DFT results

ZrSe in P-6m2, fixed ZrTe cell; HISS; density of states within about 0.2 eV of the Fermi energy 0.067 states/eV per atom
PdCu4 in I4/m, +2.25% uniaxial strain along [001]; r2SCAN; density of states within about 0.2 eV of the Fermi energy 0.306 states/eV per atom; strain energy E$_{s}$ 1.552 meV per atom; tension-positive uniaxial stress 1.866 GPa
HfNbPtS$_{6}$ in P3m1; r2SCAN+rVV10; density of states within about 0.2 eV of the Fermi energy 0.263 states/eV per atom
HfVSnS6 in R3; r2SCAN; density of states within about 0.2 eV of the Fermi energy 0.375 states/eV per atom
WCu in P4/mmm; LDA; density of states within about 0.2 eV of the Fermi energy 0.754 states/eV per atom; mean magnitude of the group velocity on the Fermi surface 5.415 10⁵ m/s; orientationally averaged unscreened plasma frequency 7.648 eV; bare in-plane plasma frequency ω$_{p}$,ab 8.559 eV; bare c-axis plasma frequency ω$_{p}$,c 5.384 eV; bulk resistivity × MFP, directional mean 5.924 10⁻¹⁶ Ω m²
In$_{2}$Ga$_{2}$N$_{3}$As in Pmm2, (010) in-plane biaxial strain of +2.4%; LDA; density of states within about 0.2 eV of the Fermi energy 0.131 states/eV per atom; strain energy E$_{s}$ 12.59 meV per atom; direction-averaged in-plane stress σ$_{ip}$ (positive for tension) 5.104 GPa
LaPd$_{2}$Sn$_{2}$ in C2/m; HSE06; density of states within about 0.2 eV of the Fermi energy 0.425 states/eV per atom
In$_{2}$Bi$_{2}$S$_{5}$ in P-3m1; r2SCAN+D3(BJ); density of states within about 0.2 eV of the Fermi energy 0.205 states/eV per atom
EuGe2-type barium silicide, (11-20) in-plane biaxial strain of -0.75%; SCAN+rVV10; density of states within about 0.2 eV of the Fermi energy 0.281 states/eV per atom; mean magnitude of the group velocity on the Fermi surface 5.733 10⁵ m/s
MnRuNiAl in F-43m, +1.5% uniaxial deformation along [001]; SCAN+rVV10; density of states within about 0.2 eV of the Fermi energy 0.474 states/eV per atom; mean magnitude of the group velocity on the Fermi surface 1.737 10⁵ m/s; degree of spin polarisation around E$_{F}$ 82.54 %; highest spin moment of any atom 3.423 μB; strain energy E$_{s}$ 1.908 meV per atom; tension-positive uniaxial stress 3.307 GPa
SrCd$_{2}$Ge$_{2}$ in I4/mmm; WC; density of states within about 0.2 eV of the Fermi energy 0.411 states/eV per atom
IrNi in R-3m; PBEsol; density of states within about 0.2 eV of the Fermi energy 1.525 states/eV per atom; mean magnitude of the group velocity on the Fermi surface 3.465 10⁵ m/s; orientationally averaged unscreened plasma frequency 7.543 eV; bare in-plane plasma frequency ω$_{p}$,ab 7.632 eV; bare c-axis plasma frequency ω$_{p}$,c 7.360 eV; bulk resistivity × MFP, directional mean 4.227 10⁻¹⁶ Ω m²
ScRhPdCu in Pmmm; r2SCAN; density of states within about 0.2 eV of the Fermi energy 0.491 states/eV per atom; mean magnitude of the group velocity on the Fermi surface 4.617 10⁵ m/s; orientationally averaged unscreened plasma frequency 4.722 eV; bulk resistivity × MFP, directional mean 12.25 10⁻¹⁶ Ω m²
Al$_{3}$BN$_{2}$Sb$_{2}$ in Cm; r2SCAN; density of states within about 0.2 eV of the Fermi energy 0.206 states/eV per atom
TiTaSb in I4/mmm; LDA; density of states within about 0.2 eV of the Fermi energy 0.619 states/eV per atom
Zr$_{3}$CN$_{2}$ in Immm; HSE06; density of states within about 0.2 eV of the Fermi energy 0.233 states/eV per atom
ZrZn$_{2}$Ga in P4/mmm; PBEsol; density of states within about 0.2 eV of the Fermi energy 0.310 states/eV per atom; mean magnitude of the group velocity on the Fermi surface 6.388 10⁵ m/s; orientationally averaged unscreened plasma frequency 4.894 eV; bare in-plane plasma frequency ω$_{p}$,ab 5.079 eV; bare c-axis plasma frequency ω$_{p}$,c 4.501 eV; bulk resistivity × MFP, directional mean 15.36 10⁻¹⁶ Ω m²
CuNiGaAl in P4mm; HSE06; density of states within about 0.2 eV of the Fermi energy 0.197 states/eV per atom; mean magnitude of the group velocity on the Fermi surface 11.31 10⁵ m/s; VRH shear modulus G 52.15 GPa; modulus of elasticity (Hill average) 139.1 GPa; elastic stiffness c11 165.8 GPa; elastic stiffness c12 128.2 GPa
Pt$_{2}$MgGa in P4/mmm; LAK; density of states within about 0.2 eV of the Fermi energy 0.258 states/eV per atom
strontium monosilicide (SrSi) in R-3m; PBEsol; density of states within about 0.2 eV of the Fermi energy 0.637 states/eV per atom; mean magnitude of the group velocity on the Fermi surface 4.961 10⁵ m/s; orientationally averaged unscreened plasma frequency 4.362 eV; bare in-plane plasma frequency ω$_{p}$,ab 5.199 eV; bulk resistivity × MFP, directional mean 15.61 10⁻¹⁶ Ω m²; (ρλ)_ab 11.15 10⁻¹⁶ Ω m²
CaPd$_{2}$GeSi in I4mm; r2SCAN; density of states within about 0.2 eV of the Fermi energy 0.496 states/eV per atom; orientationally averaged unscreened plasma frequency 5.376 eV; bare in-plane plasma frequency ω$_{p}$,ab 5.223 eV; bare c-axis plasma frequency ω$_{p}$,c 5.671 eV; bulk resistivity × MFP, directional mean 11.08 10⁻¹⁶ Ω m²; (ρλ)_ab 10.80 10⁻¹⁶ Ω m²
WRh3 in P63/mmc; PBEsol (remark: doubtful); density of states within about 0.2 eV of the Fermi energy 0.741 states/eV per atom
TaNbSi$_{2}$As$_{2}$ in P4mm; WC; density of states within about 0.2 eV of the Fermi energy 0.227 states/eV per atom
Ni$_{3}$In in Pm-3m; HISS; density of states within about 0.2 eV of the Fermi energy 0.297 states/eV per atom; degree of spin polarisation around E$_{F}$ -1.39 %; highest spin moment of any atom 0.571 μB